compound & symmetry & system & functional & remark & result \\
\hline
Sr2In3Bi2 & C2/m & - & DFT-LDA & - & cell volume per atom 30.2 Å^3/atom \\
Ir5Rh4 & I4/mmm & (100) face, 8.1-Å-thick slab & r2SCAN+SOC & doubtful & electronic DOS in a window of about ±0.2 eV centered on the Fermi energy 1.286 states/eV per atom \\
ordered Cs1.5Rb1.5Bi & P3m1 & - & N12 & - & calculated energy band gap 0.00 eV \\
In3Ga3P2As4 & P1 & neutral In-on-As antisite (site 1 of 4), 24-atom cell, from the pure elements & DFT-LDA & doubtful: it includes the strain energy of another functional's geometry & formation enthalpy 1.53 eV \\
HfZrCuSi4 & - & (001) film, about 7 Å thick (on the ordered crystal's own axes) & GGA-PBEsol & - & length of lattice vector a 3.661 angstrom; b-axis lattice constant 32.27 angstrom; average distance from each atom to its closest neighbor 2.470 angstrom; height difference Δz between the highest and lowest atoms 5.711 angstrom \\
Cs2NaFeBr6 & I4/mmm & barium at the cesium position, 1 out of 6 & r²SCAN & not the ground state & substitutional energy -2.27 eV \\
ScZr4Zn5 & P4/mmm & neutral Zr-on-Sc antisite, 40-atom cell & r²SCAN & - & electronic DOS in a window of about ±0.4 eV centered on the Fermi energy 0.562 states/eV per atom \\
ZrTe & P-6m2 & - & HSE & - & electronic DOS in a window of about ±0.4 eV centered on the Fermi energy 0.152 states/eV per atom \\